First-principles data

crystal	symmetry	system	theory	remark	minimum Griffith mode-I fracture toughness over crack-front directions [MPa m^0.5]	Griffith fracture toughness K_Ic (max. over crack front orientations) [MPa m^0.5]
hexagonal MoP	No. 187	decohesion between adjacent (11-20) planes, WC prototype	r2SCAN meta-GGA	this method missed its lab check; r2SCAN probably overstates the clean faces' magnetism; may depend on the slab's thickness; leaves out plastic flow and lattice trapping	1.25	1.34
cubic F2Sr	No. 225	decohesion between adjacent (211) planes, isostructural with calcium fluoride	r2SCAN meta-GGA	this method missed its lab check; the clean faces are a reconstruction, which may need heat to form; leaves out plastic flow and lattice trapping	0.366	0.368